Calculated properties

PET-OMAD-S (machine-learned potential) gives Pb5SnZnSe7 [R3m, rhombohedral] (+2% [0001] uniaxial strain, lateral dimensions fixed) an elastic strain energy of 2.434 meV/atom and a uniaxial stress σ (positive in tension) of 1.393 GPa.
DFT-r2SCAN predicts that Ca3RhCu [P21/m] (-1.6% biaxial strain in the (100) plane) has a volume per atom of 24.3 Å^3/atom.
GLLB-SC gives CsGeTaS5 [P-1, triclinic] (remark: doubtful) a harmonic average of the effective mass of holes over crystal directions of 0.739 m₀.
DFT-HSE06 predicts that Ti6Bi2O [C2/m] has a volume per atom of 17.1 Å^3/atom.
HSE12s predicts that A7 P (ε_biax = -3% in the (0001) plane, all other strains zero) has an electronic density of states near the Fermi level (within about 0.2 eV) of 0.168 states/eV per atom and a ⟨vF⟩ of 7.974 10⁵ m/s.
DFT-HSE06 predicts that CsKTeF6 [P312] (+2.4% shear strain between [0001] and [11-20]) has a threshold energy for strong absorption (10 per micrometer) of 5.546 eV, a R(589 nm) of 3.569 %, a refractive index n (λ = 589 nm) of 1.466, a 589 nm extinction coefficient of 0.000, a refractive index n (λ = 193 nm) of 1.015 and a 193 nm extinction coefficient of 1.247.
DFT-r2SCAN predicts that SiTe2 [Pa-3, cubic] (uniaxial strain ∥ [111]: -0.8%) has a volume per atom of 26.1 Å^3/atom.
DFT (LDA) gives Mg2YAsO6 [R3, rhombohedral] a formation energy per atom of -2.82 eV/atom.
DFT-r2SCAN predicts that CoNiAlSi2 [P2/c, monoclinic] has an electronic density of states near the Fermi level (within about 0.4 eV) of 0.207 states/eV per atom.
HSE06+BSE predicts that CS2 [P42/mnm, tetragonal] (2 GPa) has a lowest direct exciton binding energy of 1.330 eV and a first bright exciton energy EX of 2.135 eV.
SCAN predicts that Li2GeBr4 [I4/mmm] (remark: doubtful: it includes the strain energy of another functional's geometry) has a formation energy per atom of -1.14 eV/atom.
DFT-PBEsol predicts that Co2Al2Cu3 [I4mm] has a total magnetic moment per atom of 0.23 Bohr magnetons per atom.